DFT results

one additional He atom incorporated in an amorphous Ru50Ta50 matrix, in one cell, at the highest saddle of the easiest endless path, with nearby atoms Ta 1.97, Ta 2.08, Ta 2.09, Ta 2.52 Å away, without zero-point energy
functional: RPBE on rescaled r2SCAN geometries
remark: not checked against measurements; for H in metallic glasses such barriers are mostly above the measured ones; a learned potential made the glass
activation energy of permeation (per atom, from He gas): 4.21 eV

one additional H atom incorporated in an amorphous W2C matrix, averaged over cells, excluding ZPE
functional: PBEsol on rescaled r2SCAN geometries
remark: not checked against measurements; for H in metallic glasses such barriers are mostly above the measured ones; a learned potential made the glass
activation energy of permeation (per atom, from H2 gas): 0.66 eV
activation energy of diffusion: 0.91 eV

one additional C atom incorporated in an amorphous Mo2C matrix, single supercell, highest transition state along the optimal percolating route, d(C) = 1.41 Å, d(Mo) = 2.02, 2.11, 2.22, 2.32, 2.46 Å, no ZPE
functional: r²SCAN
remark: not checked against measurements; exchange with the host's own atoms wasn't searched, and may be easier; for H in metallic glasses such barriers are mostly above the measured ones; a learned potential made the glass
activation energy of permeation (per atom, from diamond): 2.38 eV

one additional B atom incorporated in an amorphous Ru50Ta50 matrix, averaged over cells, excluding ZPE
functional: r²SCAN
remark: not checked against measurements; one hop may have a higher saddle; an unconverged hop may be higher; a learned potential made the glass
activation energy of permeation (per atom, from α-rhombohedral B): 0.70 eV
activation energy of diffusion: 2.00 eV

one additional B atom incorporated in an amorphous WN matrix, averaged over cells, excluding ZPE
functional: r²SCAN
remark: not checked against measurements; one hop may have a higher saddle; an unconverged hop may be higher; for H in metallic glasses such barriers are mostly above the measured ones; a learned potential made the glass
activation energy of permeation (per atom, from α-rhombohedral B): 2.14 eV

an extra F atom in amorphous W64B20N16, in one cell, at the highest saddle of the easiest endless path, with nearby atoms B 1.95, W 2.01, W 2.10 Å away, without zero-point energy
functional: PBEsol on rescaled r2SCAN geometries
remark: not checked against measurements; one hop may have a higher saddle; for H in metallic glasses such barriers are mostly above the measured ones; a learned potential made the glass
activation energy of permeation (per atom, from F2 gas): 0.63 eV

one additional N atom incorporated in an amorphous W4N matrix, averaged over cells, excluding ZPE
functional: PBEsol on rescaled r2SCAN geometries
remark: not checked against measurements; the glass itself settled at a saddle, which makes this unsure; exchange with the host's own atoms wasn't searched, and may be easier; for H in metallic glasses such barriers are mostly above the measured ones; a learned potential made the glass
activation energy of permeation (per atom, from N2 gas): 0.52 eV

an extra Cl atom in amorphous Ru70Ta30, in one cell, at the highest saddle of the easiest endless path, with nearby atoms Ru 2.29, Ru 2.37, Ta 2.38, Ta 2.42, Ru 2.48, Ru 2.68, Ta 3.01 Å away, without zero-point energy
functional: PBEsol on rescaled r2SCAN geometries
remark: not checked against measurements; for H in metallic glasses such barriers are mostly above the measured ones; a learned potential made the glass
activation energy of permeation (per atom, from Cl2 gas): 2.43 eV
activation energy of diffusion: 2.00 eV